Computed values

free-standing slab model of the anatase (I41/amd) TiO₂ (101) surface containing 6 cation layers, 2×1 cell, bare, 2 Nd and 1 V_O per 39 Å² cell with Nd substituted for Ti, dopants in the outermost cation layer
functional: r2SCAN on r2SCAN+rVV10 geometries
remark: the same calculation in r2SCAN+rVV10 missed its lab check
Nd segregation energy relative to the central layer of the film, negative for favorable segregation: -0.175 eV per Nd